Computed values

We ran rev-vdW-DF2 on atomic I adsorbed on Si-terminated PtSi(011) (axes b < a < c) precovered with 15.8 Si per nm² (1.58 nm² cell) (remark: the surface itself rearranges; the layer rearranges into a lower form than its reference; the search may have missed a lower arrangement of the layer) and found that its d(I_ads–Si_surf), shortest is 2.48 Å.